DFT results

When the reaction NH3(g) + C2H5* → NH2* + C2H6(g) (exchange with a surface group; the molecule's H atom bonds to the surface group's C atom, and the rest of the molecule stays on the surface) at a surface Al atom on (0001) surface of AlN, hydrogen-terminated away from the reaction site (0.75 ML H coverage, H on an adjacent Al, 1.00 nm² surface cell) is calculated with r2SCAN+rVV10 (remark: not checked against measurements), the adsorption energy before reaction (negative if bound) is -2.56 eV, the reaction energy (from the separated reactants to the separated products) is -1.41 eV, the reaction energy (from the separated reactants to the adsorbed products, before desorption) is -2.08 eV and the desorption energy of the gaseous product is 0.67 eV. We ran RPBE//r2SCAN+rVV10 on the reaction O-SiH2(NHtBu)* + MeOH → O-SiH2(OMe)* + tBuNH2 (co-reactant's ligand exchange; following O-H* + SiH2(NHtBu)2 → O-SiH2(NHtBu)* + tBuNH2; the grafted Si is bonded to one O of the surface) on (101)-oriented alpha-cristobalite SiO₂ with a silanol number of 4.9 OH/nm2 (all single silanols) (1.63 nm² surface cell) (remark: not checked against measurements) and found that its adsorption energy before reaction (negative if bound) is -0.31 eV, its reaction energy (from the separated reactants to the separated products) is -0.48 eV and its reaction energy (from the separated reactants to the separated products, at the best site found) is -0.49 eV. When the reaction NH3(g) → NH2* + H* (dissociative adsorption; NH2 goes to the In adatom and H to the N rest atom) at an adatom and the nearest rest atom (bare In and bare N) on InN (000-1) surface, 2×2, In adatoms, otherwise adsorbate-free (surface cell area 1.30 nm²) is calculated with r2SCAN+rVV10 (remark: not checked against measurements), the adsorption energy before reaction (negative if bound) is -1.18 eV and the reaction energy (from the separated reactants to the product) is -2.45 eV. We ran RPBE//r2SCAN+rVV10 on the ligand transfer F* + AlH(CH3)2 → H* + AlF(CH3)2, which hands H to a top Ga atom (originally bonded to 5 F) on GaF₃(01-12) at its fivefold site (surface unit cell of 2.01 nm²) (remark: not checked against measurements) and found that its adsorption energy before reaction (negative if bound) is -1.75 eV, its reaction energy (from the separated reactants to the separated products) is -0.96 eV, its reaction energy (from the separated reactants to the adsorbed products, before desorption) is -1.46 eV and its desorption energy of the gaseous product is 0.50 eV. When the reaction AsH2C(CH3)3(g) → AsHC(CH3)3* + H* (dissociative adsorption; AsHC(CH3)3 goes to the Ga atom and H to the As atom) at two top atoms that face each other across a trough (bare Ga and bare As) on unpassivated clean GaAs(110) surface (surface cell area 1.35 nm²) is calculated with HSE06-D3(BJ)//r2SCAN+rVV10 (remark: not checked against measurements), the adsorption energy before reaction (negative if bound) is -1.25 eV and the reaction energy (from the separated reactants to the product) is -0.74 eV. When the reaction N-Ta(NtBu)(NEt2)2* + NH2 → N-Ta(NtBu)(NEt2)(NEtCHMe)* + NH3 (hydrogen abstraction by a radical; following N-H* + Ta(NtBu)(NEt2)3 → N-Ta(NtBu)(NEt2)2* + HNEt2; the grafted Ta is bonded to one N of the surface) on θ-TaN(0001), with a full layer of NH in the places of the next N (0.89 nm² cell) is calculated with rev-vdW-DF2//r2SCAN+rVV10 (remark: not checked against measurements; a structure isn't fully relaxed; its electronic state is in doubt), the adsorption energy before reaction (negative if bound) is -0.38 eV, the reaction energy (from the separated reactants to the separated products) is -1.20 eV, the reaction energy (from the separated reactants to the separated products, at the best site found) is -2.39 eV and the reaction energy (from the separated reactants to the adsorbed products, before desorption) is -1.36 eV. When the reaction O-H* + SiH3(NiPr2) → O-SiH3* + HNiPr2 (first ligand exchange) on OH/H₂O-terminated GaN(0001) in a 3:1 ratio over all outermost Ga atoms (surface cell area 1.05 nm²) is calculated with ωB97M-V//r2SCAN+rVV10 (remark: not checked against measurements; the polar slab has an unscreened field), the adsorption energy before reaction (negative if bound) is -0.61 eV and the reaction energy (from the separated reactants to the separated products, at the best site found) is -0.75 eV. We ran HSE06-D3(BJ)//r2SCAN+rVV10 on the etch step (*Si)GeHCl2 + H(g) → *Si• + GeH2Cl2(g) (H• breaking the last Ge-Si back bond, from the Ge side) on Si(111):H (1 H per top Si) (1.15 nm² supercell) (remark: not checked against measurements) and found that its adsorption energy before reaction (negative if bound) is -0.02 eV and its reaction energy (from the separated reactants to the separated products) is -0.44 eV. We ran r2SCAN+rVV10 on the etch step (*C)2(*CF)CF + F(g) → (*C)2CF2 + *CF• (F• breaking the C-C dimer bond) on dimerized diamond(100)-(2×1) surface with a full monolayer of F, one per dimer atom (surface unit cell of 1.01 nm²) (remark: not checked against measurements) and found that its adsorption energy before reaction (negative if bound) is -0.11 eV and its reaction energy (from the separated reactants to the product) is 1.04 eV. When the reaction H2(g) + CH3* → H* + CH4(g) (exchange with a surface group; the molecule's H atom bonds to the surface group's C atom, and the rest of the molecule stays on the surface) at a surface Al atom on otherwise uncovered (110) surface of AlAs (neighbouring As capped by H, 1.36 nm² simulation cell) is calculated with HSE06-D3(BJ)//r2SCAN+rVV10 (remark: not checked against measurements), the adsorption energy before reaction (negative if bound) is -0.17 eV, the reaction energy (from the separated reactants to the separated products) is 0.16 eV, the reaction energy (from the separated reactants to the adsorbed products, before desorption) is -0.15 eV and the desorption energy of the gaseous product is 0.31 eV. We ran r2SCAN+rVV10 on the etch step CF4(g) → CF3 (near the surface, with no covalent bond to it) + F (on 1 Cu), with the surface's Cu-Cu and Cu-Cu formed (CF4 breaking its C-F bond) on bare Cu2O(111) (1.24 nm² cell) (remark: not checked against measurements; the surface is metastable, as it has a lower form) and found that its adsorption energy before reaction (negative if bound) is -0.29 eV and its reaction energy (from the separated reactants to the product) is 1.21 eV. When the etch step (*Ge)2GeF2 + HCl(g) → (*Ge)GeClF2 + *GeH (HCl breaking the Ge-Ge back bond; once the site has reacted with 1 HF) on Ge(111):H (1 H per top Ge) (1.25 nm² supercell) is calculated with HSE06-D3(BJ)//r2SCAN+rVV10 (remark: not checked against measurements), the adsorption energy before reaction (negative if bound) is -0.32 eV and the reaction energy (from the separated reactants to the product) is -0.14 eV. When the ligand transfer O* + TiF4 → O-TiF3* + F*, which hands F to a top Ga atom (originally bonded to 3 O) on bare β-Ga2O3(010) (1.37 nm² cell) is calculated with HSE06-D3(BJ)//r2SCAN+rVV10 (remark: not checked against measurements; the surface is metastable, as it has a lower form), the adsorption energy before reaction (negative if bound) is -2.99 eV and the reaction energy (from the separated reactants to the product) is -3.10 eV. When the reaction Al(CH3)3(g) + H* → Al(CH3)2* + CH4(g) (exchange with a surface group; the two bonds swap partners) at a surface Si atom on 4H-SiC(11-20):H surface (1.07 nm² surface cell) is calculated with r2SCAN+rVV10 (remark: not checked against measurements), the adsorption energy before reaction (negative if bound) is -0.66 eV, the reaction energy (from the separated reactants to the separated products) is -0.18 eV, the reaction energy (from the separated reactants to the adsorbed products, before desorption) is -0.38 eV and the desorption energy of the gaseous product is 0.20 eV. We ran rev-vdW-DF2//r2SCAN+rVV10 on the ligand transfer F* + SiCl2(CH3)2 → Cl* + SiFCl(CH3)2, which hands Cl to a top Al atom (originally bonded to 5 F) on α-AlF₃ (11-20) (surface unit cell of 1.39 nm²) (remark: not checked against measurements) and found that its adsorption energy before reaction (negative if bound) is -0.94 eV, its reaction energy (from the separated reactants to the separated products) is -0.15 eV, its reaction energy (from the separated reactants to the adsorbed products, before desorption) is -0.84 eV and its desorption energy of the gaseous product is 0.69 eV. When the etch step O2(g) → O (on 1 Mo and 1 S) + O (on 3 Mo) (O2 breaking its O-O bond) on single-layer MoS₂ with 1 of every 16 top-layer S atoms removed (1.40 nm² supercell) is calculated with RPBE//r2SCAN+rVV10 (remark: not checked against measurements), the adsorption energy before reaction (negative if bound) is -1.10 eV and the reaction energy (from the separated reactants to the product) is -2.74 eV.